First-principles data

Calculations on tin disulfide [#164] (1T polytype, in shear on (0001) along [-1100], other stresses relaxed) with r2SCAN+rVV10 (remark: the indices depend on the axes' setting, which may be turned 180° about c from the usual one) yield a min. Sn-S distance at max. stress (neighbors defined at zero strain) of 2.56 Å and a d_max(Sn–S) at peak stress over pairs that are neighbors at zero strain of 2.58 Å.
With r2SCAN+rVV10, we obtain for SnS-type Sn2STe monolayer, SnS side up and SnTe side down (relaxed from a polar start) (remark: not checked against measurements) a minimum Sn–S distance for 5-fold coordinated Sn of 2.57 Å, a maximum Sn–S bond length for Sn with coordination number 5 of 3.70 Å, a minimum Sn–Te distance for 5-fold coordinated Sn of 2.91 Å and a maximum Sn–Te bond length for Sn with coordination number 5 of 3.33 Å.